Computed values

H2 Hf1 Te1 (space group R3m) by DFT-PBEsol → elastic constant C33 218.4 GPa, elastic constant C44 43.70 GPa, Poisson's ratio (Hill average) 0.234, longitudinal speed of sound in a polycrystal 4.412 km/s, transverse speed of sound in a polycrystal 2.600 km/s, elastic Debye temperature 360.3 K
La4CuIn3 (space group Pmm2), -0.5% uniaxial strain along [010] by HISS+SOC → volume 31.4 Å³/atom
Au1 Sb1 Sr2 (space group Fm-3m) by DFT (r2SCAN) → bulk modulus 41 GPa
Bi1 Ni2 (space group Fd-3m) by DFT (r2SCAN) → formation energy 0.31 eV/atom
Cd3 Ga2 In1 S3 Sb3 (space group Cm) by DFT (r2SCAN) → mean electron effective mass 0.08 m_e
C1 Hf1 Sb1 Zr1 (space group P6_3mc) by DFT (LDA) → formation energy -0.88 eV/atom
Zn7Se6Te (space group R3m) by DFT (r2SCAN) (remark: without LO-TO splitting) → highest zone-center phonon frequency 243 cm-1
Bi1 P3 S6 (space group P2_1/m) by PET-MAD-S 1.6+D3(BJ) (machine-learned potential) → volume 21.9 Å³/atom